Calculated properties

reactant complex of the gas-phase insertion Si(CH3)3(N(CH3)2) + SiH2 → CH3N(CH3)Si(CH3)2SiH2CH3, singlet by PBE0-D3(BJ)//ωB97X-D3(BJ) (remark: not checked against measurements) → enthalpy change from the free reactants at 298 K -141.3 kJ/mol
the reactant complex of the gas-phase reaction Al(CH3CH(CH3)O)(CH3)2 + SiH3OSiOSiH3 → Al(Si(CH3)(OSiH3)2)(CH3CH(CH3)O)(CH3), singlet; second reactant: a molecular model of a twofold Si, which is a silylene; surface modeled: silica by PW6B95-D3(BJ)//ωB97X-D3(BJ) (remark: not checked against measurements) → enthalpy change from the free reactants at 298 K -89.8 kJ/mol
ligand-exchange intermediate for Ga(C₂H₅)₃(g) + AlCl₃(g) → Ga(C₂H₅)₂Cl(g) + Al(C₂H₅)Cl₂(g), singlet, both breaking and forming bonds present by r²SCAN-D4//ωB97X-D3(BJ) (remark: not checked against measurements) → enthalpy change from the free reactants at 298 K -99.6 kJ/mol
intermediate species in the vapor-phase ligand exchange of TaCl$_5$ with AlI$_3$ producing TaCl$_4$I and AlClI$_2$, singlet, with both the old and the new bonds by r²SCAN-D4//ωB97X-D3(BJ) (remark: not checked against measurements) → enthalpy change from the free reactants at 298 K -73.2 kJ/mol
product complex of the gas-phase oxygen transfer RuOF4 + CO → RuF4 + CO2, singlet by r²SCAN-D4//ωB97X-D3(BJ) (remark: not checked against measurements) → enthalpy change from the free reactants at 298 K -139.8 kJ/mol
entrance-channel complex of the gas-phase YCl$_3$ + H → YCl$_2$ + HCl abstraction, doublet by ωB97M-V//ωB97X-D3(BJ) (remark: not checked against measurements) → enthalpy change from the free reactants at 298 K -9.9 kJ/mol
reactant complex of the gas-phase reaction Hf(CH3O)(MeCp)2(CH3) + B(OH)(OSiH3)2 → Hf(OB(OSiH3)2)(CH3O)(MeCp)(CH3) + MeCpH, singlet; second reactant: a molecular model of boron's hydroxyl; surface modeled: silica; MeCpH: 1-methylcyclopentadiene by ωB97M-V//ωB97X-D3(BJ) (remark: not checked against measurements) → enthalpy change from the free reactants at 298 K -69.1 kJ/mol
pre-reaction complex of the gas-phase ligand exchange ScBr$_3$ + Si$_2$H$_6$ → ScHBr$_2$ + SiH$_3$SiH$_2$Br, singlet by PW6B95-D3(BJ)//ωB97X-D3(BJ) (remark: not checked against measurements) → enthalpy change from the free reactants at 298 K -53.8 kJ/mol
reactant complex of the gas-phase ligand exchange Ru(Me-amd)2(CO)2 + Al(CH3)3 → Ru(Me-amd)(CH3)(CO)2 + Al(Me-amd)(CH3)2, singlet; Me-amd: N,N'-dimethylacetamidinate by PBE0-D3(BJ)//ωB97X-D3(BJ) (remark: not checked against measurements) → enthalpy change from the free reactants at 298 K -95.5 kJ/mol
pre-reaction complex of the gas-phase ligand exchange MoO$_2$Br$_2$ + AlH(CH$_3$)$_2$ → MoH(O)$_2$Br + Al(CH$_3$)$_2$Br, singlet by PBE0-D3(BJ)//ωB97X-D3(BJ) (remark: not checked against measurements) → enthalpy change from the free reactants at 298 K -86.3 kJ/mol
pre-reaction complex of the gas-phase ligand exchange WOCl$_4$ + SiH(CH$_3$)$_3$ → WH(O)Cl$_3$ + SiCl(CH$_3$)$_3$, singlet by PBE0-D3(BJ)//ωB97X-D3(BJ) (remark: not checked against measurements) → enthalpy change from the free reactants at 298 K -40.3 kJ/mol
pre-reaction complex of the gas-phase silylation RuCl₂(CO)₃ + SiH₄ → Ru(SiH₃)Cl(CO)₃ + HCl, singlet state by PBE0-D3(BJ)//ωB97X-D3(BJ) (remark: not checked against measurements) → enthalpy change from the free reactants at 298 K -59.0 kJ/mol
pre-abstraction complex for WOCl$_4$ + SiH$_3$ → WOCl$_3$ + SiH$_3$Cl (gas phase), doublet by PBE0-D3(BJ)//ωB97X-D3(BJ) (remark: not checked against measurements; strong spin-orbit coupling is left out) → enthalpy change from the free reactants at 298 K -14.9 kJ/mol
Al(CH$_3$)$_3$···cyclo[OSiH$_2$OSiH$_2$OSiH$_2$] reactant complex leading to Al(OSiH$_2$OSiH$_2$OSiH$_2$CH$_3$)(CH$_3$)$_2$ in the gas phase, singlet; second reactant: a molecular model of a siloxane ring of three Si; surface modeled: silica by ωB97M-V//ωB97X-D3(BJ) (remark: not checked against measurements) → enthalpy change from the free reactants at 298 K -59.4 kJ/mol
the reactant complex of the gas-phase oxidative addition Ni(PF3)3 + SiH2Cl2 → Ni(SiH2Cl)Cl(PF3)3, singlet by PW6B95-D3(BJ)//ωB97X-D3(BJ) (remark: not checked against measurements) → enthalpy change from the free reactants at 298 K -57.7 kJ/mol
the product complex of the gas-phase ligand exchange AlF3 + Al(C2H5)3 → Al(C2H5)F2 + Al(C2H5)2F, singlet by PBE0-D3(BJ)//ωB97X-D3(BJ) (remark: not checked against measurements) → enthalpy change from the free reactants at 298 K -224.6 kJ/mol